Simulation summary

r2SCAN with HSE06 band edges predicts that a cobalt dopant on a gallium site (Co_Ga) in indium gallium zinc oxide [R3m, No. 160] (remark: this method missed its lab check on levels) has a zero phonon line (electron capture at charge +1) of 1.85 eV, a relaxation energy (electron capture at charge +1) of 1.07 eV, a mean phonon energy (electron capture at charge +1) of 50 meV, a lower bound on the Huang Rhys factor (electron capture at charge +1) of 21.6, a classical barrier to nonradiative capture (electron capture at charge +1) of 0.14 eV and an emission width at 300 K (electron capture at charge +1) of 0.63 eV.